Simulation summary

| formula | symmetry | case | method | remark | result |
|---|---|---|---|---|---|
| Pt2Pd6AsP | Cm | - | PBEsol | - | formation enthalpy -0.33 eV per atom |
| tetragonal CuRh3 (100) | I4/mmm, tetragonal | t_film = 3.7 Å | optB88-vdW | - | vacuum work function 5.37 eV |
| monoclinic CuAuK4As2 | C2/m, monoclinic | - | MS1 | - | hole eff. mass (directional harmonic avg.) 1.687 m0 |
| monoclinic Pd2Co2Ti3As4 | Pm, monoclinic | iridium on the palladium site (10-fold site), sublattice concentration 1/6 | LDA | doubtful: it includes the strain energy of another functional's geometry | substitutional energy 0.66 eV |
| monoclinic Sn4Pb4Se2SbTe5 | Cm, monoclinic | closely spaced dopants | SCAN+rVV10 | doubtful: it includes the strain energy of another functional's geometry | pair association energy (negative favors association) -0.165 eV |
| monoclinic Pd3PtTe4Se4 | Cm, monoclinic | - | r²SCAN+D3(BJ) | - | electronic DOS in a window of about ±0.4 eV centered on the Fermi energy 0.401 states/eV per atom; mixing enthalpy with respect to C2/m PtPd3Te8 and C2/m PtPd3Se8 -0.184 meV per atom |
| tetragonal Cu2SrAs2 (100) | P4/nmm, tetragonal | t_film = 6.4 Å | PBEsol | - | vacuum work function 4.10 eV |
| orthorhombic Al2CaTe4 | Cccm, orthorhombic | arsenic on the tellurium site (site 2 of 2), sublattice concentration 1/16 | HSE06 | - | calculated widest band gap in the vicinity of the Fermi level 1.948 eV; calculated HOMO-LUMO gap 0.000 eV |
| tetragonal Ti2Sr2Sb2OF2 | I4/mmm, tetragonal | tin on the antimony site, sublattice concentration 1/8 | SevenNet-l3i5 (machine-learned potential) | - | substitutional energy 0.80 eV |
| tetragonal VTiTa3C5 | I4mm, tetragonal | - | EV93 | - | electronic DOS in a window of about ±0.4 eV centered on the Fermi energy 0.395 states/eV per atom |
| Ba2CdP2 | Cmc21 | (110) surface, 12.9 Å film | LDA | doubtful: it includes the strain energy of another functional's geometry | surface formation energy 0.85 J m⁻² |
| monoclinic Sb2CrS6 | C2/m, monoclinic | 2D sheet, 1-layer slab | r2SCAN | - | vacuum work function 5.53 eV |